According to LAK, orthorhombic ZrPdSb (space group Pnma, orthorhombic) (r²SCAN geometry, b < a < c setting) has a Sharvin conductance per unit area through the (111) plane of 0.259 ×10¹⁵ S/m².

According to PBE0-D3(BJ)//ωB97X-D3(BJ), the reaction AlH(OH)2(g) + e⁻ → AlH(OH)⁻(g) + OH(g) (remark: not checked against measurements) has a thermodynamic threshold (T = 0 K) of 4.31 eV.

According to HSE06 on r²SCAN geometries, a Ga atom (bonded to 4 O; 3.23 Å from the defect) at an O vacancy holding one H (charge +1; as H on metal; the missing O was bonded to 3 Ga; nearest metals Ga at 1.8 Å, Ga at 2.2 Å, Ga at 2.3 Å, Ga at 2.8 Å and Ga at 3.4 Å) in amorphous In-Ga oxide (In:Ga = 1:5) (remark: such values missed their lab check; a learned potential made the glass) has a ⁷¹Ga NMR quadrupolar coupling parameter C_Q of 19.2 MHz.

According to PBEsol on HSE06 geometries, Co on Ga's site in β-Ga2O3 (space group C2/m) (charge +1, spin 1/2, on the Ga site with 6 O at a mean 2.00 Å, about Cs symmetry, nucleus: Ga with 4 O at 1.83 to 1.91 Å, 3.4 Å from the atom with the most spin, mean of 2 alike) has an e²qQ/h for ⁶⁹Ga of 20.2 MHz and a Voronoi spin population of the atom of 0.000 electrons.

At the DD-RSH-CAM level, the Ar interstitial in hexagonal La2O3 (remark: the guest may have taken a host atom's site) shows a shortest Ar–O bond length, q = +2 of 2.55 Å.

At the RPBE//rev-vdW-DF2 level, an adsorbed layer of 1,3-C6H8 on Ru(0001) (1.02 nm² cell, chd: 1,3-cyclohexadiene) (remark: not checked against measurements) shows a ΔE_ads per adsorbate (mean, 2.0 nm^-2, negative = exothermic) of -0.47 eV and a ΔE_ads per adsorbate (mean, 2.9 nm^-2, negative = exothermic) of -0.14 eV.

At the r2SCAN level, an O atom (bonded to 2 In and 2 Ga; 3.39 Å from the defect) at an O vacancy (charge 0; the missing O was bonded to 2 In and 1 Ga; nearest metals In at 1.5 Å, In at 2.0 Å, Ga at 2.9 Å, Ga at 3.2 Å and In at 3.2 Å) in low-density a-InGaZnO4 (ρ = 5.53 g/cm³) (remark: such values missed their lab check; a learned potential made the glass; the sign means little, as η is near 1) shows a C_Q (e²qQ/h) of ¹⁷O of 2.75 MHz and a quadrupolar asymmetry parameter ηQ of 0.98.

According to PBE0-D3(BJ)//ωB97X-D3(BJ), the reactant complex of the gas-phase ligand exchange MoHCp(CO)3 + AlH3 → MoH2(CO)3 + AlH2Cp (singlet spin state) (remark: not checked against measurements) has an enthalpy relative to the separated reactants at 298 K of -47.9 kJ/mol.

At the ωB97M(2)//PBE0-D3(BJ) level, the gas-phase reaction Ru(Me-amd)2 + H2O → Ru(OH)(Me-amd) + HMe-amd (Me-amd: N,N'-dimethylacetamidinato) (remark: not checked against measurements; the saddle lies below the separated products; the barrier from the reactants' complex may be much higher) shows a ΔH^‡ at 298 K for one step, referenced to isolated reactants of 19.6 kJ/mol.

At the PBEsol level, vacancy-compensated Ga-doped ZrO2 (monoclinic, P21/c) with 12.5% Ga on cation sites and 3.12% vacancies on O sites (lattice-matched to the polar phase's (111) plane under -2% biaxial strain, own minimum-energy orientation, cation disorder from a single Zr28Ga4O62 SQS) (remark: not checked against measurements; the monoclinic phase is strongly distorted) shows a shortest edge length of the pseudo-cubic unit cell of 5.049 Å, an intermediate pseudocubic lattice constant of 5.135 Å and a longest edge of the pseudocubic cell of 5.350 Å.

According to optB88-vdW//r²SCAN+rVV10, the reaction [C2H5O]* + Mo(NtBu)2(NMe2)2 → NMe2* + [C2H5O]Mo(NtBu)2(NMe2) (Mo(NtBu)2(NMe2)2 = bis(tert-butylimido)bis(dimethylamido)molybdenum) at a full inhibitor layer of ethanol (bound by EtOH + OH* → C2H5O* + H2O; 5.4 per nm²), less one molecule per cell, on a-Al2O3 slab with 7.2 surface OH per nm² (1.11 nm² supercell) (remark: not checked against measurements; in the adsorbed product the ligand only bridges to the surface; one patch of a glass that a learned potential made; the slab has a lower form) has a reaction energy with the products still adsorbed, referenced to the separated reactants of 0.01 eV.

According to scalar-relativistic r²SCAN, an isolated N⁰–Cu⁰ atom pair (lowest-energy electronic solution found, vs. two non-interacting atoms) (remark: not checked against measurements) has an E_int at R = 1.5 Å of -1.532 eV.

At the HSE06 on r²SCAN geometries level, an In atom (neighbours O at 2.18, 2.19, 2.20, 2.21, 2.24 and 2.31 Å; nearest metal In at 3.27 Å; 4.57 Å from the defect) at an O vacancy holding two H (charge +1; as one H on metal and a hydroxyl; the missing O was bonded to 2 Ga and 2 Zn; nearest metals Zn at 1.7 Å, Ga at 1.9 Å, Ga at 2.3 Å, Zn at 2.5 Å and Ga at 3.4 Å) in In-Ga-Zn oxide (amorphous, 1:3:2 metal atomic ratio) (remark: not checked against measurements; a learned potential made the glass; it may ionize in a larger cell; this method's Ga and In couplings were 30 to 70% too small in two measured radicals; the isotropic part lacks core polarization; this form is never the stable one in HSE06) shows a ¹¹⁵In Fermi contact hyperfine coupling of 250 MHz, a weakest principal hyperfine coupling to the indium-115 nucleus of 246 MHz, an intermediate-magnitude principal value of the ¹¹⁵In hyperfine tensor of 246 MHz and a principal value of A(¹¹⁵In) with the largest magnitude of 257 MHz.

According to r²SCAN + T-matrix and Boltzmann transport, Ga on Si's site in diamond cubic Si (space group Fd-3m) (charge -1, no free-carrier scattering, 1e20 defects/cm³, 300 K, relaxation-time approximation) (remark: this method missed its lab check on dopants that give free carriers) has a phonon frequency at 50% cumulative lattice thermal conductivity of 1.7 THz and a MFP at the 50% point of the phonon thermal conductivity accumulation function of 1400 nm.

At the HSE06 level, a Si atom (bonded to 4 O at 1.60 to 1.63 Å; 2.5 Å into the amorphous SiO2 from the SiO2/HfO2 interface nearest the channel's upper face) in a stack of HfO2 on Si(001) with an interfacial SiO2 layer (remark: one small model of the interface) shows a ground-state intrinsic atomic orbital charge q_IAO of Si of 1.83 e.

According to rev-vdW-DF2, TaF5 adsorbate on a clean RuAl(110) substrate (adsorbed without dissociation, 1.00/nm²) (remark: the same calculation in r2SCAN+rVV10 missed its lab check; counts from the monomer, though the vapour can be largely dimers) has a binding energy to the surface (negative if bound) of -1.35 eV.